Calculated properties

crystal  symmetry  method  result
LaCu2As2O4Se2  C2/m, no. 12  r²SCAN  NN As–O separation 1.73 Å; NN Cu–Se separation 2.43 Å; NN La–O separation 2.45 Å
awaruite (FeNi3)  -  r²SCAN  NN Fe–Ni separation 2.48 Å